According to DFT-r2SCAN, HfNiGe(10-10) surface (space group P63mc) (10.5 Å film) has a N(E) within ~0.2 eV of EF of 0.586 states/eV per atom.

At the DFT (LDA) level, In9GaSn2 (space group Pmmm) (remark: doubtful: it includes the strain energy of another functional's geometry) shows an E_form of 0.01 eV/atom.